At the RPBE//r²SCAN+rVV10 level, HfCl4 adsorbed on clean NiAl(110) (0.92 nm² cell) (remark: not checked against measurements) shows a molecular ΔE_ads (negative for binding) of 0.10 eV.
According to harmonic transition-state theory on RPBE//rev-vdW-DF2, the reaction Mo(cyclo[CCHCHCHCH])(Cp)* → Mo(Cp)* + cyclo[CCHCHCHCH]* on Si-terminated Mo3Si(110) has a log10 of the forward rate coefficient in s⁻¹ at 200 °C of 4.7, a log10 of the forward rate coefficient in s⁻¹ at 300 °C of 6.2, a log10 of the forward rate coefficient in s⁻¹ at 400 °C of 7.2 and a lg(k_rev/s⁻¹) at 300 °C, site-normalised, unit coverages of 2.0.
At the optB88-vdW//r²SCAN+rVV10 level, an inhibitor layer of benzotriazole (bound by benzotriazole + OH* → C6H4N3* + H2O) on methyl-functionalized amorphous SiO2 (model of SiOCH) with 2.8 Si-CH3/nm² and 1.4 OH/nm² (1.45 nm² cell) (remark: r2SCAN+rVV10 missed its lab check on layers' densities and losses; another form might fill its gaps; one patch of a glass that a learned potential made; the full layer is unfavourable at 200 °C and 100 Pa; the slab may have a lower form; this layer may not form) shows a maximum coverage before sites run out or added molecules gain over 0.5 eV less than the first of 0.7 molecules per nm².
According to HSE06 on r²SCAN geometries, an In atom (bonded to 5 O; 3.41 Å from the defect) at an O vacancy holding two H (charge 0; as two H on metals; the missing O was bonded to 3 Ga; nearest metals Ga at 1.6 Å, Ga at 2.1 Å, Ga at 2.8 Å, Ga at 2.9 Å and Zn at 3.3 Å) in a-InGaZnO4 cooled at a rate of 3 × 10¹² K/s (remark: such values missed their lab check, which had only other elements; a learned potential made the glass; includes a lasting rearrangement of the glass) has a ¹¹⁵In quadrupole coupling C_Q (eQV_zz/h) of -253 MHz.
At the RPBE//r²SCAN+rVV10 level, the reaction Ge (adatom) + Si (top layer) → Ge (top layer) + Si (adatom) (an adatom's exchange into the top layer) on clean Si(001)-2×1 at an in-plane strain of −3.0% (2.22 nm² cell) (remark: not checked against measurements) shows a reaction energy of 0.35 eV and a reaction energy to the product at the most stable site found of 0.09 eV.
According to PBE0-D3(BJ), the gas-phase reaction RuBr3 + SiH4 → RuHBr2 + SiH3Br has a transition-state imaginary wavenumber (magnitude) of 485 cm-1, a breaking Si-H bond length in the transition state of 2.207 Å, a breaking Ru-Br bond length in the transition state of 2.498 Å, a Ru-H distance of the forming bond at the TS of 1.608 Å and a Br-Si distance of the forming bond at the TS of 2.537 Å.
According to r²SCAN on HSE06 geometries, a vacant Ga site (Va_{Ga}) in AsGa (charge -1, spin 1, about C3v symmetry, nucleus: Ga with 4 As at 2.46 to 2.48 Å, 2.46 Å from the atom with the most spin, mean of 6 alike) (remark: probably depends on the cell's size) has a Voronoi atomic spin population ρ of 0.022 electrons.
According to r2SCAN, hydrogen interstitial (H_i) in a-In-Ga-Zn-O with In:Ga:Zn = 1:3:6 (charge -1, as a hydroxyl whose O is bonded to Ga at 1.97 Å, Zn at 2.09 Å, In at 2.52 Å, with the next O 1.67 Å from H) (remark: a learned potential made the glass; this method's wavenumbers just missed their lab check) has an ω(O-H), harmonic stretch of 3042 cm-1, an O–H bond distance of 0.999 Å and a Bader net charge on hydrogen of 0.61 e.
At the harmonic transition-state theory on r²SCAN+rVV10//rev-vdW-DF2 level, the reaction CO2* → CO* + O* on Rh(111) precovered with 6.0 CO per nm² (1.01 nm² cell) (remark: the same calculation in rev-vdW-DF2 missed its lab check on clean surfaces' barriers; the slab's lower magnetic state isn't used) shows a log10 of the forward rate coefficient in s⁻¹ at 200 °C of 2.7, a log10 of the forward rate coefficient in s⁻¹ at 300 °C of 4.2, a log10 of the forward rate coefficient in s⁻¹ at 400 °C of 5.3, a lg(k_rev/s⁻¹) at 300 °C, site-normalised, unit coverages of 1.9 and a log10(reaction probability per collision from the gas) at 300 °C, site blocking by the layer ignored of -6.4.
At the PBEsol level, C atoms dispersed at random in the lattice interstices of NiSi (Pnma) (6.2 per 100 lattice sites, begun on the site that a DFT search chose) (remark: the interstitials may not be on their most stable site; a cell changed shape, which a film might not allow; not fully relaxed) shows a closest C···C contact of 2.99 Å, a shortest C–Ni distance of 1.88 Å, a shortest C–Si distance of 1.80 Å, a closest Ni···Ni contact of 2.49 Å, a shortest Ni–Si distance of 2.17 Å and a closest Si···Si contact of 2.45 Å.
According to r²SCAN-D4//ωB97X-D3(BJ), the electron-capture-induced dissociation of vapor-phase Fe(CO) into CO and Fe⁻ (remark: not checked against measurements; a ground state's spin is unsure; the neutral has a lower form) has a 0 K thermochemical limit for the reaction of 0.70 eV.
According to BEEF-vdW on rev-vdW-DF2 geometries, an ordered monolayer of the phosphonic acid C12H27O3P (R-PO(OH)2 → RPO3H* + H*, R = dodecyl, H* on a surface anion) on unmodified ZrO2(-111) in the monoclinic phase (remark: not checked against measurements; a small difference, which magnifies errors; at one density or more, a proton has passed between the heads, so the equation gives their average form; at one density or more, protons moved, so the layer isn't quite the equation's product) has a differential reaction energy per molecule from 2.25 to 4.51 molecules/nm² (negative = favorable) of -1.6 eV.